DFT (r2SCAN) run on tetragonal Cu₇Ag₂ [I4/mmm] finished: L* = 87, CIELAB a* = 2, b* value = 6, colour coordinate C* (CIELAB) = 7
DFT (r2SCAN) run on tetragonal Sr₂Pd₄Sn₃Sb [P4̄m2] finished: L* = 82, CIELAB a* = 0.00, b* value = 20, colour coordinate C* (CIELAB) = 20
DFT (r2SCAN) run on monoclinic Ag₆AuZn₂ [C2/m] finished: L* = 94, CIELAB a* = -2, b* value = 10, colour coordinate C* (CIELAB) = 10
DFT (r2SCAN) run on tetragonal CeMgPd₅P₂ [P4/mmm] finished: L* = 82, CIELAB a* = 0.00, b* value = 8, colour coordinate C* (CIELAB) = 8
DFT (r2SCAN) run on tetragonal ThGa₂ [I4₁/amd] finished: L* = 79, CIELAB a* = -1, b* value = 2, colour coordinate C* (CIELAB) = 3
DFT (r2SCAN) run on La3Mg3TlIn2 [P-62m] finished: L* = 84, CIELAB a* = -1, b* value = 4, colour coordinate C* (CIELAB) = 5
DFT (r2SCAN) run on AgGaAl [P3m1] finished: L* = 90, CIELAB a* = 2, b* value = -2, colour coordinate C* (CIELAB) = 3
DFT (r2SCAN) run on trigonal Ru₃P₂ [P3̄m1] finished: L* = 74, CIELAB a* = -2, b* value = -1, colour coordinate C* (CIELAB) = 2
DFT (r2SCAN) run on PdAs [P63/mmc] finished: L* = 85, CIELAB a* = 0.00, b* value = 8, colour coordinate C* (CIELAB) = 8
DFT (r2SCAN) run on monoclinic ScAu₅ [C2/m] finished: L* = 75, CIELAB a* = 10, b* value = 3, colour coordinate C* (CIELAB) = 10
DFT (r2SCAN) run on monoclinic Ca₅Ni₄ [C2/m] finished: L* = 77, CIELAB a* = 1, b* value = -1, colour coordinate C* (CIELAB) = 2
DFT (r2SCAN) run on trigonal Sr₂PdSn₆ [P3̄m1] finished: L* = 83, CIELAB a* = -1, b* value = -1, colour coordinate C* (CIELAB) = 2
DFT (r2SCAN) run on orthorhombic Mg₈RuAu₂ [Immm] finished: L* = 82, CIELAB a* = 0.00, b* value = -1, colour coordinate C* (CIELAB) = 1
DFT (r2SCAN) run on cubic Nb₄Ni₂N [Fd3̄m] finished: L* = 78, CIELAB a* = 1, b* value = 2, colour coordinate C* (CIELAB) = 2
DFT (r2SCAN) run on tetragonal Ba₂ScPd₃As₄ [P4̄m2] finished: L* = 65, CIELAB a* = 0.00, b* value = -4, colour coordinate C* (CIELAB) = 4
r²SCAN+rVV10 run on rhombohedral Y₈GeP₃Te₃ [R3̄m] finished: L* = 60, CIELAB a* = 3, b* value = -3, colour coordinate C* (CIELAB) = 5
DFT (r2SCAN) run on monoclinic Ca₂GaGe₃ [Cm] finished: L* = 78, CIELAB a* = 2, b* value = -2, colour coordinate C* (CIELAB) = 2
DFT (r2SCAN) run on tetragonal In₂Al [I4/mcm] finished: L* = 96, CIELAB a* = 0.00, b* value = 0.00, colour coordinate C* (CIELAB) = 0.00
DFT (r2SCAN) run on Hf2ZrRh3 [P4/mmm] finished: L* = 74, CIELAB a* = -1, b* value = 11, colour coordinate C* (CIELAB) = 11
DFT (r2SCAN) run on orthorhombic CaCu₅In₇ [Imm2] finished: L* = 88, CIELAB a* = 0.00, b* value = 1, colour coordinate C* (CIELAB) = 1
DFT (r2SCAN) run on BaAgO2 [P4/mmm] finished: L* = 56, CIELAB a* = 19, b* value = 26, colour coordinate C* (CIELAB) = 33
DFT (r2SCAN) run on monoclinic Ba₃Zn₂In₃ [C2/m] finished: L* = 78, CIELAB a* = 1, b* value = 9, colour coordinate C* (CIELAB) = 9
r²SCAN+rVV10 run on orthorhombic Ba₄BiOTe [Cmcm] finished: L* = 59, CIELAB a* = -4, b* value = 1, colour coordinate C* (CIELAB) = 4
DFT (r2SCAN) run on rhombohedral Mg₄Rh₃Ag [R3̄m] finished: L* = 81, CIELAB a* = 0.00, b* value = 5, colour coordinate C* (CIELAB) = 5
DFT (r2SCAN) run on HfSn2 [Fddd] finished: L* = 79, CIELAB a* = 0.00, b* value = 0.00, colour coordinate C* (CIELAB) = 0.00
DFT (r2SCAN) run on Ca2PdPt3Ga4 [P-4m2] finished: L* = 85, CIELAB a* = -2, b* value = 9, colour coordinate C* (CIELAB) = 9
DFT (r2SCAN) run on HfNbP [Pnma] finished: L* = 78, CIELAB a* = -1, b* value = 2, colour coordinate C* (CIELAB) = 2
DFT (r2SCAN) run on monoclinic Mg₄Pd₂In₃ [C2/m] finished: L* = 85, CIELAB a* = 2, b* value = 0.00, colour coordinate C* (CIELAB) = 2
DFT (r2SCAN) run on cubic Ba₂PdInO₆ [Fm3̄m] finished: L* = 61, CIELAB a* = -2, b* value = -4, colour coordinate C* (CIELAB) = 4
DFT (r2SCAN) run on orthorhombic CuAgAl₂ [Cmcm] finished: L* = 89, CIELAB a* = -1, b* value = -1, colour coordinate C* (CIELAB) = 2
DFT (r2SCAN) run on hexagonal yttrium hypocarbide (Y₂C) [P6₃/mmc] finished: L* = 67, CIELAB a* = -1, b* value = -1, colour coordinate C* (CIELAB) = 1
DFT (r2SCAN) run on tetragonal CaPt₂Ga₂ [P4/nmm] finished: L* = 86, CIELAB a* = -3, b* value = 11, colour coordinate C* (CIELAB) = 11